DFT results

ωB97M-V/SMD//B3LYP-D4 gives the intermediate in the aqueous cleavage of the Si-O bond of Si(OSiH3)3-OH (a cluster model of SiO2) by H3PO4 with H3O⁺ (3 further explicit waters, etchant at 1 mol/L, its parts already together, associative path; at this point: adduct) a Si-O Wiberg bond order (bond to the leaving group) of 0.35, an intrinsic atomic orbital charge on the central Si of 1.88 e and an intrinsic atomic orbital charge on the leaving O of -0.69 e. ωB97M-V/SMD//B3LYP-D4 gives the third transition state in the aqueous cleavage of the Si-O bond of Si(OH)F2-OSiH3 (a cluster model of SiO2) by F⁻ (3 further explicit waters, etchant at 1 mol/L, associative path; at this point: 2 H transfers) a Si-O Wiberg bond order (bond to the leaving group) of 0.43, an intrinsic atomic orbital charge on the central Si of 1.92 e and an intrinsic atomic orbital charge on the leaving O of -0.93 e. ωB97M-V/SMD//B3LYP-D4 predicts that the intermediate in the aqueous cleavage of the Si-O bond of Si(OH)3-OH by H3PO4 with H3O⁺ (3 further explicit waters, etchant at 1 mol/L, its parts already together, associative path; at this point: adduct) has a Si-O Wiberg bond order (bond to the leaving group) of 0.38, an intrinsic atomic orbital charge on the central Si of 1.90 e and an intrinsic atomic orbital charge on the leaving O of -0.70 e. ωB97M-V/SMD//B3LYP-D4 gives the first transition state in the aqueous cleavage of the Si-O bond of Si(OH)3-OSi(OH)3 (a cluster model of SiO2) by HF with acetic acid (3 further explicit waters, etchant at 1 mol/L, its parts already together, associative path; at this point: Si-F forms) a Si-O Wiberg bond order (bond to the leaving group) of 0.69, an intrinsic atomic orbital charge on the central Si of 1.92 e, an intrinsic atomic orbital charge on the leaving O of -1.01 e and a Si-F Wiberg bond order (forming bond) of 0.19. ωB97M-V/SMD//B3LYP-D4 gives the second intermediate in the aqueous cleavage of the Si-O bond of Si(OH)2-O in the ring Si(OH)2O(SiH2O)3 (a cluster model of SiO2) by acid hydrolysis with H3O⁺ (3 further explicit waters, etchant at 1 mol/L, associative path; at this point: adduct) a Si-O Wiberg bond order (bond to the leaving group) of 0.37, an intrinsic atomic orbital charge on the central Si of 1.89 e and an intrinsic atomic orbital charge on the leaving O of -0.84 e. ωB97M-V/SMD//B3LYP-D4 predicts that the first transition state in the aqueous cleavage of the Si-O bond of Si(OSiH3)F2-OSiH3 (a cluster model of SiO2) by NH3 (3 further explicit waters, etchant at 1 mol/L, associative path; at this point: Si-N forms) has a Si-O Wiberg bond order (bond to the leaving group) of 0.78, an intrinsic atomic orbital charge on the central Si of 2.03 e, an intrinsic atomic orbital charge on the leaving O of -1.01 e and a Si-N Wiberg bond order (forming bond) of 0.12. ωB97M-V/SMD//B3LYP-D4 predicts that the intermediate in the aqueous cleavage of the Si-O bond of Si(OH)2-O in the ring Si(OH)2O(SiH2O)2 (a cluster model of strained SiO2) by HF (3 further explicit waters, etchant at 1 mol/L, associative path; at this point: adduct) has a Si-O Wiberg bond order (bond to the leaving group) of 0.50, an intrinsic atomic orbital charge on the central Si of 1.91 e, an intrinsic atomic orbital charge on the leaving O of -1.00 e and a Si-F Wiberg bond order (new bond) of 0.48. ωB97M-V/SMD//B3LYP-D4 gives the intermediate in the aqueous cleavage of the Si-O bond of Si(OSiH3)3-OH (a cluster model of SiO2) by HO2⁻ (keeping its O-O bond) (3 further explicit waters, etchant at 1 mol/L, associative path; at this point: adduct) a Si-O Wiberg bond order (bond to the leaving group) of 0.71, an intrinsic atomic orbital charge on the central Si of 1.85 e and an intrinsic atomic orbital charge on the leaving O of -0.91 e. ωB97M-V/SMD//B3LYP-D4 gives the intermediate in the aqueous cleavage of the Si-O bond of Si(OH)2F-OSiH3 (a cluster model of SiO2) by HF2⁻ with NH4⁺ (3 further explicit waters, etchant at 1 mol/L, its parts already together, associative path; at this point: adduct) a Si-O Wiberg bond order (bond to the leaving group) of 0.68, an intrinsic atomic orbital charge on the central Si of 1.95 e and an intrinsic atomic orbital charge on the leaving O of -1.02 e. ωB97M-V/SMD//B3LYP-D4 gives the second intermediate along the pathway by which HF breaks the Si–O bond of Si(OSiH$_{3}$)(OH)$_{2}$-OH (a cluster representing SiO$_{2}$) in water (3 further explicit waters, etchant at 1 mol/L, associative path; at this point: adduct) a Si-O Wiberg bond order (bond to the leaving group) of 0.68, an intrinsic atomic orbital charge on the central Si of 1.92 e, an intrinsic atomic orbital charge on the leaving O of -0.89 e and a Si-F Wiberg bond order (new bond) of 0.50. ωB97M-V/SMD//B3LYP-D4 predicts that the second transition state in the aqueous cleavage of the Si-O bond of Si(OH)3-OSiH3 (a cluster model of SiO2) by HF with H3PO4 (3 further explicit waters, etchant at 1 mol/L, its parts already together, associative path; at this point: H transfer) has a Si-O Wiberg bond order (bond to the leaving group) of 0.45, an intrinsic atomic orbital charge on the central Si of 1.92 e and an intrinsic atomic orbital charge on the leaving O of -0.92 e. ωB97M-V/SMD//B3LYP-D4 predicts that the second transition state in the aqueous cleavage of the Si-O bond of Si(OSiH3)2(OH)-OSiH3 (a cluster model of SiO2) by water (helped by F⁻) (3 further explicit waters, etchant at 1 mol/L, associative path; at this point: 2 H transfers) has a Si-O Wiberg bond order (bond to the leaving group) of 0.65, an intrinsic atomic orbital charge on the central Si of 1.86 e and an intrinsic atomic orbital charge on the leaving O of -1.01 e. ωB97M-V/SMD//B3LYP-D4 gives the Si(OSiH$_{3}$)F$_{2}$-OSiH$_{3}$ cluster model of SiO$_{2}$ at the second transition state of HF-mediated Si–O bond hydrolysis in water (3 further explicit waters, etchant at 1 mol/L, associative path; at this point: 2 H transfers) a Si-O Wiberg bond order (bond to the leaving group) of 0.69, an intrinsic atomic orbital charge on the central Si of 1.95 e and an intrinsic atomic orbital charge on the leaving O of -1.02 e. ωB97M-V/SMD//B3LYP-D4 predicts that the first transition state in the aqueous cleavage of the Si-O bond of SiF-O at a corner of the cage Si4O6, whose other corners bear H (a cluster model of SiO2) by H3PO4 (3 further explicit waters, etchant at 1 mol/L, associative path; at this point: Si-O forms) has a Si-O Wiberg bond order (bond to the leaving group) of 0.68, an intrinsic atomic orbital charge on the central Si of 1.96 e, an intrinsic atomic orbital charge on the leaving O of -1.01 e and a Si-O Wiberg bond order (forming bond) of 0.18. ωB97M-V/SMD//B3LYP-D4 predicts that the first transition state in the aqueous cleavage of the Si-O bond of SiF3-OSi(OH)3 (a cluster model of SiO2) by two HF (3 further explicit waters, etchant at 1 mol/L, its parts already together, associative path; at this point: Si-F forms and H transfer) has a Si-O Wiberg bond order (bond to the leaving group) of 0.76, an intrinsic atomic orbital charge on the central Si of 2.10 e, an intrinsic atomic orbital charge on the leaving O of -1.02 e and a Si-F Wiberg bond order (forming bond) of 0.17. ωB97M-V/SMD//B3LYP-D4 gives the second transition state in the aqueous cleavage of the Si-O bond of SiF2-O in the ring SiF2O(SiH2O)2 (a cluster model of strained SiO2) by H3PO4 (3 further explicit waters, etchant at 1 mol/L, associative path; at this point: H transfer) a Si-O Wiberg bond order (bond to the leaving group) of 0.42, an intrinsic atomic orbital charge on the central Si of 1.98 e and an intrinsic atomic orbital charge on the leaving O of -0.91 e. ωB97M-V/SMD//B3LYP-D4 gives the first intermediate in the aqueous cleavage of the Si-O bond of SiF2-O in the ring SiF2O(SiH2O)3 (a cluster model of SiO2) by water (helped by H3PO4) (3 further explicit waters, etchant at 1 mol/L, associative path; at this point: adduct) a Si-O Wiberg bond order (bond to the leaving group) of 0.65, an intrinsic atomic orbital charge on the central Si of 1.97 e and an intrinsic atomic orbital charge on the leaving O of -1.00 e. ωB97M-V/SMD//B3LYP-D4 predicts that the fourth transition state in the aqueous cleavage of the Si-O bond of Si(OSiH3)2(OCH3)-OSiH3 (a cluster model of SiO2) by water (helped by H3PO4) (3 further explicit waters, etchant at 1 mol/L, associative path; at this point: Si-O breaks and 3 H transfers) has a Si-O Wiberg bond order (bond to the leaving group) of 0.25, an intrinsic atomic orbital charge on the central Si of 1.88 e and an intrinsic atomic orbital charge on the leaving O of -0.86 e. ωB97M-V/SMD//B3LYP-D4 gives the second transition state in the aqueous cleavage of the Si-O bond of Si(CH3)2-O in the ring Si(CH3)2O(SiH2O)2 (a cluster model of a low-k organosilicate) by HF (3 further explicit waters, etchant at 1 mol/L, associative path; at this point: Si-O breaks and 2 H transfers) a Si-O Wiberg bond order (bond to the leaving group) of 0.39, an intrinsic atomic orbital charge on the central Si of 1.68 e and an intrinsic atomic orbital charge on the leaving O of -1.01 e. ωB97M-V/SMD//B3LYP-D4 predicts that the second intermediate along the pathway by which H$_{3}$PO$_{4}$ breaks the Si–O bond of SiF$_{3}$-OSi(OH)$_{2}$F (a cluster representing SiO$_{2}$) in water (3 further explicit waters, etchant at 1 mol/L, associative path; at this point: adduct) has a Si-O Wiberg bond order (bond to the leaving group) of 0.57, an intrinsic atomic orbital charge on the central Si of 1.96 e and an intrinsic atomic orbital charge on the leaving O of -1.04 e. ωB97M-V/SMD//B3LYP-D4 predicts that the first intermediate in the aqueous cleavage of the Si-O bond of SiF3-OSi(OSiH3)3 (a cluster model of SiO2) by OH⁻ (3 further explicit waters, etchant at 1 mol/L, associative path; at this point: adduct) has a Si-O Wiberg bond order (bond to the leaving group) of 0.66, an intrinsic atomic orbital charge on the central Si of 1.99 e and an intrinsic atomic orbital charge on the leaving O of -1.02 e. ωB97M-V/SMD//B3LYP-D4 gives TS2 (aqueous Si–O cleavage by OH⁻, Si(OH)$_{2}$F-OSi(OH)$_{3}$ cluster model of SiO$_{2}$) (6 further explicit waters, etchant at 1 mol/L, associative path; at this point: Si-O breaks) a Si-O Wiberg bond order (bond to the leaving group) of 0.21, an intrinsic atomic orbital charge on the central Si of 1.94 e and an intrinsic atomic orbital charge on the leaving O of -1.06 e. ωB97M-V/SMD//B3LYP-D4 gives the second intermediate in the aqueous cleavage of the Si-O bond of Si(OSiH3)2(OH)-OSiH3 (a cluster model of SiO2) by acetic acid (3 further explicit waters, etchant at 1 mol/L, associative path; at this point: adduct) a Si-O Wiberg bond order (bond to the leaving group) of 0.41, an intrinsic atomic orbital charge on the central Si of 1.87 e and an intrinsic atomic orbital charge on the leaving O of -0.84 e. ωB97M-V/SMD//B3LYP-D4 gives the second transition state in the aqueous cleavage of the Si-O bond of Si((CH2)3NH2)(OH)2-OSiH3 (a cluster model of a low-k film or a silane's monolayer) by HF2⁻ (3 further explicit waters, etchant at 1 mol/L, associative path; at this point: Si-O breaks) a Si-O Wiberg bond order (bond to the leaving group) of 0.22, an intrinsic atomic orbital charge on the central Si of 1.83 e and an intrinsic atomic orbital charge on the leaving O of -1.05 e.